Computed values

Formula	Symmetry	System	Method	Remark	Result	expt.
barium bismuth oxide (Ba4Bi2O)	I4mm, No. 107	-	mBEEF	-	volume 38.1 Å³ per atom	-
Nb2Zn	P4/nmm	-	MS-PBEl	-	theoretical band gap 0.00 eV	-
rubidium potassium magnesium hydride (RbKMgH4)	I4mm, No. 107	-	r2SCAN+D3(BJ)	-	theoretical smallest direct gap 4.223 eV	-
SrZrAu2	P4/mmm	on the lattice of SrZrPt2	DFT (LDA)	-	theoretical band gap 0.00 eV	-
inverse Heusler Mn2RuSn	F-43m	-	TM	-	formation energy -0.03 eV per atom	-
zinc indium tin nitride (ZnIn2SnN4)	I-4, No. 82	-	MACE-MPA-0+D3(BJ) (machine-learned potential)	-	volume 14.6 Å³ per atom	-
Na6S2Se	I4/mmm, No. 139	-	OFR2	doubtful	hole mass (harmonic mean over directions) 1.052 m_e	-
intermetallic Sr4Sc4In3Ga	I4mm, No. 107	-2% uniaxial strain along [110]	optB88-vdW	-	density of states within about 0.4 eV of the Fermi level 0.783 states/eV per atom	-
Ti2Pt2Ni2InAl	P-4m2, No. 115	-	DFT (r2SCAN)	-	lowest optical phonon at the zone centre (negative if imaginary) 63.64 cm⁻¹	-
copper cadmium iodide (Cu2CdI4)	I-42m, No. 121	-	MS2	-	theoretical smallest direct gap 1.582 eV	-
intermetallic Pd2PtIn3	P-3m1, No. 164	-	WC	-	bulk modulus 138 GPa	-
rubidium sodium titanium selenide (Rb2Na2TiSe4)	C222, No. 21	-	hybrid DFT (HSE06)	-	theoretical band gap 2.95 eV	-
GaAl3P2As2	Pmm2, No. 25	-	DFT (PBEsol)	-	volume 21.6 Å³ per atom	-
SbO2At	Cmcm, No. 63	-	rVV10	-	formation energy -0.91 eV per atom	-
cadmium mercury zinc telluride (CdHg2Zn3Te6)	Pmm2, No. 25	-	PET-OMat-S+D3(BJ) (machine-learned potential)	without LO-TO splitting	highest zone-center phonon frequency 187 cm⁻¹	-
potassium calcium cobalt hydride (KCaCoH6)	F-43m, No. 216	-	DFT (r2SCAN)	-	volume 10.8 Å³ per atom	-
PbSn2ZnS4	Cm	-3% biaxial strain in the (100) plane	DFT (PBEsol)	doubtful	static dielectric constant 35.5	-
Cd2ZnSeTe2	Cmc2_1, No. 36	-	DFT (PBEsol)	-	volume 29.8 Å³ per atom	-
Sc2Zr2FeRuCo2	I4mm, No. 107	-	DFT (r2SCAN)	-	density of states within about 0.2 eV of the Fermi level 0.371 states/eV per atom	-
Ga4TeSeS2	Cm	-	DFT (LDA)	doubtful: it includes the strain energy of another functional's geometry	energy of mixing from Ga2SeS and Ga2TeS in the C2/m structure 8.376 meV/atom	-
intermetallic Ag2Pd3Zn	P4/mmm, No. 123	-	hybrid DFT (HSE06)	without LO-TO splitting	highest zone-center phonon frequency 206 cm⁻¹	-
Hg3CdSe2Te2	R3m, No. 160	-	PET-MAD-S 1.6 (machine-learned potential)	-	volume 32.5 Å³ per atom	-
lithium tin arsenide (LiSnAs)	R-3m, No. 166	-3% biaxial strain in the (10-10) plane, other dimensions held	LAK	-	energy relative to the unstrained cell 9.649 meV/atom; mean in-plane stress, positive in tension -2.296 GPa	-
intermetallic Y2GaAg	Fm-3m, No. 225	-	WC	-	density of states within about 0.2 eV of the Fermi level 0.826 states/eV per atom; mean Fermi velocity 2.458 10⁵ m/s	-
ThTeF2	Pmmn, No. 59	-2.4% uniaxial strain along [001], other dimensions held	Hartree-Fock	-	energy relative to the unstrained cell 5.503 meV/atom; uniaxial stress, positive in tension -3.628 GPa	-
RuAl2	I4/mmm	-2.25% uniaxial strain along [110]	HSEsol	-	energy relative to the unstrained cell 7.760 meV/atom; uniaxial stress, positive in tension -8.071 GPa	-
C40 VSi2	P6_222, No. 180	+2% biaxial strain in the (11-20) plane, other dimensions held	DFT (PBEsol)	-	lowest optical phonon at the zone centre (negative if imaginary) 155.9 cm⁻¹	-
intermetallic HfScCu	P4/nmm, No. 129	on the lattice of HfTiCu	DFT (r2SCAN)	doubtful: two programs disagree under PBEsol	resistivity times mean free path, ρλ (in the basal plane) 14.42 10⁻¹⁶ Ω m²; resistivity times mean free path, ρλ (along c) 31.03 10⁻¹⁶ Ω m²	-
lead calcium molybdenum oxide (Pb2CaMoO6)	C2/m, No. 12	-	HISS	-	lowest optical phonon at the zone centre (negative if imaginary) -55.64 cm⁻¹	-
lanthanum scandium lutetium oxide (LaSc2LuO6)	P3m1, No. 156	-	WC	-	theoretical smallest direct gap 3.564 eV	-
Ta2GaC MAX phase	-	+2.4% uniaxial strain along [1-100]	DFT (r2SCAN)	-	lattice constant c 13.41 Å; density 12.88 g/cm³; mean distance to the nearest neighbour 2.332 Å; shortest distance from Ta to its first shell of neighbours 2.176 Å; longest distance from Ta to its first shell of neighbours 2.199 Å; mean transverse strain -0.663 %	unstrained Ta2GaC (P63/mmc): c = 13.57 Å (X-ray diffraction), density = 13.01 g/cm³ (X-ray diffraction)
Ti3GeN4O2	P1, No. 1	-	DFT (PBEsol)	doubtful	hole mass (harmonic mean over directions) 1.835 m_e	-